TiMnB4 (titanium manganese boride) [P6/mmm, #191]
functional: DFT (r2SCAN)
imaginary part of the dielectric constant due to interband transitions at 0.5 eV: 56
imaginary part of the dielectric constant due to interband transitions at 0.75 eV: 44
imaginary part of the dielectric constant due to interband transitions at 1 eV: 36
imaginary part of the dielectric constant due to interband transitions at 1.25 eV: 37
imaginary part of the dielectric constant due to interband transitions at 1.5 eV: 29
imaginary part of the dielectric constant due to interband transitions at 2 eV: 21

Rh-Ir-Al compound Rh4IrAl5 [P4/mmm, #123]
functional: DFT (r2SCAN)
imaginary part of the dielectric constant due to interband transitions at 3 eV: 12
imaginary part of the dielectric constant due to interband transitions at 5 eV: 5.5

Sr-Ir-Ga-Sn compound Sr2Ir4Ga3Sn [P-4m2, #115]
functional: DFT (r2SCAN)
imaginary part of the dielectric constant due to interband transitions at 0.5 eV: 43
imaginary part of the dielectric constant due to interband transitions at 0.75 eV: 30
imaginary part of the dielectric constant due to interband transitions at 1 eV: 28
imaginary part of the dielectric constant due to interband transitions at 1.25 eV: 26
imaginary part of the dielectric constant due to interband transitions at 1.5 eV: 27
imaginary part of the dielectric constant due to interband transitions at 2 eV: 23

Y-Sc-Ir compound Y3Sc4Ir4 [Immm, #71]
functional: DFT (r2SCAN)
imaginary part of the dielectric constant due to interband transitions at 3 eV: 14
imaginary part of the dielectric constant due to interband transitions at 5 eV: 7.9

La6C2NCl3 [C2/m, #12]
functional: DFT (r2SCAN)
imaginary part of the dielectric constant due to interband transitions at 3 eV: 4.0
imaginary part of the dielectric constant due to interband transitions at 5 eV: 5.1

MgCu4Sb (magnesium copper antimonide) [F-43m, #216]
functional: DFT (r2SCAN)
imaginary part of the dielectric constant due to interband transitions at 3 eV: 14
imaginary part of the dielectric constant due to interband transitions at 5 eV: 7.1

BaMg2AgGa [I4mm]
functional: DFT (r2SCAN)
imaginary part of the dielectric constant due to interband transitions at 0.5 eV: 43
imaginary part of the dielectric constant due to interband transitions at 0.75 eV: 34
imaginary part of the dielectric constant due to interband transitions at 1 eV: 40
imaginary part of the dielectric constant due to interband transitions at 1.25 eV: 33
imaginary part of the dielectric constant due to interband transitions at 1.5 eV: 28
imaginary part of the dielectric constant due to interband transitions at 2 eV: 18

Ti2SbS6 [C2/m, #12]
functional: r2SCAN+rVV10
imaginary part of the dielectric constant due to interband transitions at 0.5 eV: 5.3
imaginary part of the dielectric constant due to interband transitions at 0.75 eV: 14
imaginary part of the dielectric constant due to interband transitions at 1 eV: 7.9
imaginary part of the dielectric constant due to interband transitions at 1.25 eV: 7.1
imaginary part of the dielectric constant due to interband transitions at 1.5 eV: 7.2
imaginary part of the dielectric constant due to interband transitions at 2 eV: 7.0

Ti-Ta-Al compound Ti2TaAl [Cmcm, #63]
functional: DFT (r2SCAN)
imaginary part of the dielectric constant due to interband transitions at 0.5 eV: 92
imaginary part of the dielectric constant due to interband transitions at 0.75 eV: 61
imaginary part of the dielectric constant due to interband transitions at 1 eV: 35
imaginary part of the dielectric constant due to interband transitions at 1.25 eV: 25
imaginary part of the dielectric constant due to interband transitions at 1.5 eV: 25
imaginary part of the dielectric constant due to interband transitions at 2 eV: 22

Ho-Cu-Sn compound Ho3Cu4Sn4 [Immm, #71]
functional: DFT (r2SCAN)
imaginary part of the dielectric constant due to interband transitions at 0.5 eV: 33
imaginary part of the dielectric constant due to interband transitions at 0.75 eV: 23
imaginary part of the dielectric constant due to interband transitions at 1 eV: 18
imaginary part of the dielectric constant due to interband transitions at 1.25 eV: 16
imaginary part of the dielectric constant due to interband transitions at 1.5 eV: 24
imaginary part of the dielectric constant due to interband transitions at 2 eV: 17

Sr-Rh-Cu-Zn compound Sr2RhCuZn6 [Fm-3m, #225]
functional: DFT (r2SCAN)
imaginary part of the dielectric constant due to interband transitions at 3 eV: 14
imaginary part of the dielectric constant due to interband transitions at 5 eV: 5.4

A15 niobium-three-tin [Pm-3n, #223]
functional: DFT (r2SCAN)
imaginary part of the dielectric constant due to interband transitions at 0.5 eV: 75
imaginary part of the dielectric constant due to interband transitions at 0.75 eV: 47
imaginary part of the dielectric constant due to interband transitions at 1 eV: 33
imaginary part of the dielectric constant due to interband transitions at 1.25 eV: 36
imaginary part of the dielectric constant due to interband transitions at 1.5 eV: 35
imaginary part of the dielectric constant due to interband transitions at 2 eV: 26

Nb-Ir-Zn compound NbIr6Zn5 [Cmmm, #65]
functional: DFT (r2SCAN)
imaginary part of the dielectric constant due to interband transitions at 3 eV: 21
imaginary part of the dielectric constant due to interband transitions at 5 eV: 8.4

La-Ir-Pt-In compound La2IrPtIn4 [Amm2, #38]
functional: DFT (r2SCAN)
imaginary part of the dielectric constant due to interband transitions at 3 eV: 15
imaginary part of the dielectric constant due to interband transitions at 5 eV: 8.3

Y-Ir-Zn-Ga compound Y2Ir3ZnGa4 [P-4m2, #115]
functional: DFT (r2SCAN)
imaginary part of the dielectric constant due to interband transitions at 0.5 eV: 72
imaginary part of the dielectric constant due to interband transitions at 0.75 eV: 59
imaginary part of the dielectric constant due to interband transitions at 1 eV: 38
imaginary part of the dielectric constant due to interband transitions at 1.25 eV: 27
imaginary part of the dielectric constant due to interband transitions at 1.5 eV: 24
imaginary part of the dielectric constant due to interband transitions at 2 eV: 14

Nb-Mn-Ir compound NbMn4Ir [F-43m, #216]
functional: DFT (r2SCAN)
imaginary part of the dielectric constant due to interband transitions at 3 eV: 21
imaginary part of the dielectric constant due to interband transitions at 5 eV: 11